1. clean (0001) surface of ruthenium, O atom (bonded to C and Ru, and to Ru of the surface; O-C 1.29 Å, O-Ru 2.12 Å, O-surface Ru 2.30 Å; one of 2 alike) of intact adsorbed Ru(acac)3, surface coverage 0.63 nm⁻²: r2SCAN on r2SCAN+rVV10 geometries (remark: partly dissociated, with a bond stretched by over 18%) Bader effective charge of oxygen in the ground state -1.14 e, Bader atomic charge q(O) in the core-hole final state, hole charge counted -0.74 e, Bader electrons gained by the adsorbate upon core-hole creation (overestimates the charge transfer) 0.74
2. Sc(Me-amd)Cp2 adsorbed on Al/Sc-terminated Al3Sc(111) precovered with 6.9 CH3 per nm², 2.03 nm² cell, Me-amd: N,N'-dimethylacetamidinate: rev-vdW-DF2 intramolecular Sc–N bond length of the adsorbed species 2.19 Å, longest intra-adsorbate C-N bond length 1.44 Å, longest intra-adsorbate Sc-C bond length 2.59 Å, longest C–C bond in the adsorbed species 1.51 Å
3. clean (0001) surface of cobalt, surface Co atom (bonded to 9 Co, and to Cl and Mo of the adsorbate; 0.1 Å above the adsorbate-free surface's top heavy atom; one of 2 alike) beside the adsorbed product of the step MoCl3* → MoCl2* + Cl* (earlier: MoCl5 dissociates at its bond to Cl, then the fragment gives Cl to the face), surface coverage 1.19 nm⁻²: RPBE ΔSCF on r2SCAN+rVV10 geometries (remark: its lab check passed, but had no case like this; its calibration, in a metal, may not carry over; the product may have lower forms; about the mean of a spin-split line) Co 2p3/2 binding energy (referenced to the Fermi level, calibrated to one measured line) 778.14 eV
4. indium substituting for silicon near the interface of amorphous SiO2 on amorphous InGaZnO4, site in the amorphous SiO2 film, 5.8 Å off interface 2, CN = 4 (O): HSE06 (remark: one site in one model; involves a charge at which the stack's own anions bond to each other; not converged with the cell's size; this method missed its lab check; includes rebonding) vertical trap level ET − EV(a-InGaZnO4) for charge +2 → +1 3.06 eV, relaxation energy after the vertical transition from charge +2 to +1 1.71 eV, offset ΔQ of the potential energy minima in the configuration coordinate diagram, +2/+1 7.6 amu^½ Å
5. gaseous Sc(NMe2)3, name: tris(dimethylamido)scandium: binary-encounter-Bethe (BEB) theory on Hartree-Fock orbitals with an ωB97M-V threshold (remark: not checked against measurements) ⟨σ_ion v⟩ for Maxwellian electrons at kT_e = 2 eV 1.1e-15 m³/s, ⟨σ_ion v⟩ for Maxwellian electrons at kT_e = 3 eV 6.9e-15 m³/s, ⟨σ_ion v⟩ for Maxwellian electrons at kT_e = 5 eV 3.9e-14 m³/s, ⟨σ_ion v⟩ for Maxwellian electrons at kT_e = 10 eV 1.9e-13 m³/s
6. clean (111) surface of platinum, O atom (bonded to Mo, and to Pt of the surface) of intact adsorbed MoO2Cl2, surface coverage 0.94 nm⁻²: r2SCAN on r2SCAN+rVV10 geometries (remark: partly dissociated, with a bond stretched by over 18%) Bader effective charge of oxygen in the ground state -0.82 e, Bader atomic charge q(O) in the core-hole final state, hole charge counted -0.61 e, Bader electrons gained by the adsorbate upon core-hole creation (overestimates the charge transfer) 0.83
7. monoclinic hafnium dioxide in P21/c, Zr replacing Hf next to Ca replacing Hf, charge -1, spin 1/2, about C1 symmetry, nucleus: O with 1 O at 2.13 Å and 4 Hf at 2.21 to 2.34 Å, 2.13 Å from the atom with the most spin: DD-PBE0 on HSE06 geometries (remark: this charge is never the stable one) isotropic hyperfine parameter a for ¹⁷O -68.1 MHz, anisotropic ¹⁷O hyperfine coupling constant b (A∥ = a + 2b) -57.5 MHz, CQ(¹⁷O) -5.64 MHz, ∫(ρ↑ − ρ↓) dV over the atom's Voronoi cell 0.351 electrons
8. LiF surface with (100) orientation, ligand transfer F* + Ga(NMe2)3 → NMe2* + GaF(NMe2)2, which hands NMe2 to a top Li atom (originally bonded to 5 F), 1.18 nm² slab cell: rev-vdW-DF2//r2SCAN+rVV10 (remark: not checked against measurements) pre-reaction adsorption energy, negative for a bound state -0.78 eV, ΔE_rxn (separated reactants → separated products, lowest-energy surface configuration found) 2.21 eV